Within LDA, SiGe$_{5}$N$_{8}$ [Pm] (remark: doubtful: it includes the strain energy of another functional's geometry) is found to have a formation energy referenced to the P63/m phases of Si$_{3}$N$_{4}$ and Ge$_{3}$N$_{4}$ of 9.094 meV atom⁻¹.